Simulation summary

* Al$_3$GaN$_4$ in Pmm2: MACE-MPA-0 (machine-learned potential) formation energy -1.06 eV/atom
* RhLaSi$_3$ in I4mm: DFT (PBEsol) formation energy -0.90 eV/atom
* InGa$_3$Sb$_4$ in P3m1: DFT (PBE) (remark: doubtful: it includes the strain energy of another functional's geometry) formation energy -0.13 eV/atom
* Ni$_3$BSi in I4/mcm: DFT (PBE) formation energy -0.20 eV/atom
* LiBS2 in R3m: DFT (PBE) formation energy -0.54 eV/atom
* Fe3Ga3N4Cl4 in Imm2: DFT (PBEsol) formation energy -0.28 eV/atom
* Al$_2$AgNiRu in I4mm: DFT (PBE) formation energy -0.23 eV/atom
* GaAl2P3 in Cc: optB88-vdW (remark: doubtful: it includes the strain energy of another functional's geometry) formation energy -0.63 eV/atom